r2SCAN meta-GGA gives monoclinic ScOs₂O₆ in C2/m (remark: the magnetic order is undecided) a magnetic moment of 0.00 Bohr magnetons per atom.
DFT (PBE) predicts that monoclinic CdGeO₃ in C2/c has a magnetic moment of 0.00 Bohr magnetons per atom.
r2SCAN meta-GGA predicts that Cs2NaSb3 in C2 has a volume per atom of 43.4 Å³/atom.
r2SCAN meta-GGA predicts that monoclinic Cs₂KNiO₃ in P2₁/m has a ΔHf of -1.28 eV per atom.
HSE06 hybrid DFT predicts that orthorhombic TlAgOF₂ in Pnma has a calculated minimum direct band gap of 0.93 eV.
r2SCAN meta-GGA gives monoclinic Re₂O(PO₄)₂F in C2 a bulk modulus of 81 GPa.
HSE06 hybrid DFT gives trigonal LiLaO₂ in P3m1 a calculated band gap Eg of 5.64 eV.
r2SCAN meta-GGA predicts that hexagonal CsNaO₂ in P6₃/mmc has a calculated density of 4.20 g/cm³ and a cohesive energy of 2.99 eV per atom.
r2SCAN meta-GGA gives rhombohedral LuCu₃S₄ in R3m a calculated density of 5.69 g/cm³, a cohesive energy of 4.27 eV per atom and a density of states at the Fermi level of 0.356 per eV per atom.
r2SCAN meta-GGA gives Cs2Ni(PO4)(OH) in P21/m a magnetic moment of 0.00 Bohr magnetons per atom.
r²SCAN+rVV10 predicts that K3Au3Bi2 in Pmmn has a magnetic moment of 0.00 Bohr magnetons per atom.
DFT (PBE) gives rhombohedral YSF in R3̄m a bulk modulus of 77 GPa.